Calculated properties

monoclinic Nb2Re3 [No. 12] / DFT-PBEsol / lowest optical-branch frequency at the BZ center (negative for an imaginary mode): 104.7 cm⁻¹
tetragonal TaV2Mo5 [No. 139] / DFT-PBEsol / lowest optical-branch frequency at the BZ center (negative for an imaginary mode): 145.6 cm⁻¹
NbCuAg [P63/mmc] / DFT-HSE06 / lowest optical-branch frequency at the BZ center (negative for an imaginary mode): 82.56 cm⁻¹
trigonal Cd2SnS2Te [No. 156] / PET-MAD-S 1.6 (machine-learned potential) / lowest optical-branch frequency at the BZ center (negative for an imaginary mode): 40.20 cm⁻¹
trigonal Ca2Ga2S5 [No. 164] / r2SCAN+D3(BJ) / lowest optical-branch frequency at the BZ center (negative for an imaginary mode): 42.38 cm⁻¹
tetragonal Ir2ZnAl [No. 123] / rev-vdW-DF2 / lowest optical-branch frequency at the BZ center (negative for an imaginary mode): 109.0 cm⁻¹
orthorhombic Ag2AsS3 [No. 44], -1.5% biaxial strain in the (100) plane / PET-OMat-S (machine-learned potential) / lowest optical-branch frequency at the BZ center (negative for an imaginary mode): 41.56 cm⁻¹
Cu2CdSnS2Te2 [Fmm2] / DFT-PBEsol / lowest optical-branch frequency at the BZ center (negative for an imaginary mode): 44.26 cm⁻¹
monoclinic Sr2ZrSnO6 [No. 12] / DFT-r2SCAN / lowest optical-branch frequency at the BZ center (negative for an imaginary mode): 68.41 cm⁻¹ / average high-frequency dielectric constant: 4.005 / long-wavelength refractive index n_∞ averaged over polarisation directions: 2.001
cubic MnRuNiAl [No. 216], +1.5% uniaxial strain along [001] / SevenNet-0 (machine-learned potential) / lowest optical-branch frequency at the BZ center (negative for an imaginary mode): 126.3 cm⁻¹
tetragonal Sc4TiC4 [No. 87] / MACE-MPA-0 (machine-learned potential) / lowest optical-branch frequency at the BZ center (negative for an imaginary mode): 217.9 cm⁻¹
rhombohedral YSc2AlN4 [No. 166], -0.8% biaxial strain in the (10-10) plane / DFT-PBEsol / lowest optical-branch frequency at the BZ center (negative for an imaginary mode): 140.7 cm⁻¹
tetragonal Rb2NaTeH [No. 123] / PET-OMat-S (machine-learned potential) / lowest optical-branch frequency at the BZ center (negative for an imaginary mode): -57.18 cm⁻¹
orthorhombic NbIrCuPt [No. 47] / DFT-HSE06 / lowest optical-branch frequency at the BZ center (negative for an imaginary mode): 86.81 cm⁻¹
trigonal Ti2SnO6 [No. 162] / MACE-MPA-0 (machine-learned potential) / lowest optical-branch frequency at the BZ center (negative for an imaginary mode): 30.64 cm⁻¹
LaBS3 [C2/m] / PET-OMAD-S (machine-learned potential) / lowest optical-branch frequency at the BZ center (negative for an imaginary mode): 61.94 cm⁻¹
trigonal Ga5Al3TeSe7 [No. 156] / rVV10 / lowest optical-branch frequency at the BZ center (negative for an imaginary mode): 12.54 cm⁻¹
tetragonal Cd2SnSiAs4 [No. 82] / SevenNet-l3i5 (machine-learned potential) / lowest optical-branch frequency at the BZ center (negative for an imaginary mode): 46.04 cm⁻¹
rhombohedral Pt2Ag3 [No. 166] / PET-OMat-S (machine-learned potential) / lowest optical-branch frequency at the BZ center (negative for an imaginary mode): 33.61 cm⁻¹
F [R-3m] / r2SCAN+D3(BJ) / lowest optical-branch frequency at the BZ center (negative for an imaginary mode): 17.20 cm⁻¹
monoclinic CoAgTe4 [No. 10], at 1 GPa / DFT-PBEsol / lowest optical-branch frequency at the BZ center (negative for an imaginary mode): 66.66 cm⁻¹
Hg2Zn2STe2Se [Pm] / DFT-r2SCAN / lowest optical-branch frequency at the BZ center (negative for an imaginary mode): 18.66 cm⁻¹
hexagonal YAuSn [No. 186] / MACE-MPA-0 (machine-learned potential) / lowest optical-branch frequency at the BZ center (negative for an imaginary mode): 63.88 cm⁻¹
trigonal Zr3S5Te [No. 156], +3% uniaxial strain along [11-20], other dimensions held / rVV10 / lowest optical-branch frequency at the BZ center (negative for an imaginary mode): 19.95 cm⁻¹